Calculated properties

[r2SCAN + spin-orbit coupling] NH4LiPO3F [P21/c]: SOC-corrected r2SCAN band gap = 6.19 eV
[r2SCAN + spin-orbit coupling] Ti3ZrCa4Si4O20 [P-1]: SOC-corrected r2SCAN band gap = 3.45 eV
[r2SCAN + spin-orbit coupling] barium yttrium gallium sulfide BaYGaS4 [P2_1/m]: SOC-corrected r2SCAN band gap = 2.13 eV
[r2SCAN + spin-orbit coupling] sodium gallium tungsten oxide NaGaWO5 [C2/c]: SOC-corrected r2SCAN band gap = 2.83 eV
[r2SCAN + spin-orbit coupling] cesium vanadium sulfide Cs3VS4 [Pnma]: SOC-corrected r2SCAN band gap = 2.12 eV
[r2SCAN + spin-orbit coupling] cesium cadmium telluride Cs2Cd3Te4 [Ibam]: SOC-corrected r2SCAN band gap = 2.01 eV [observed: band gap = 2.45 eV (direct)]
[r2SCAN + spin-orbit coupling] C10H7F3N2O2 [P21]: SOC-corrected r2SCAN band gap = 2.91 eV
[r2SCAN + spin-orbit coupling] sodium cadmium chloride Na2CdCl4 [Pbam]: SOC-corrected r2SCAN band gap = 4.38 eV